First-principles data

Task: estimate the r2SCAN result for the Si<sub>Ga</sub>-V<sub>Ga</sub> associate in gallium nitride (GaN) (charge -1, C1 symmetry, local vibrational mode: the 4th highest of 6 found about its light atoms, in a phonon gap) (remark: the defect has a further local mode, which wasn't calculated).
Answer: angle of the mode eigenvector to the crystallographic c axis at the defect's silicon atom 77 °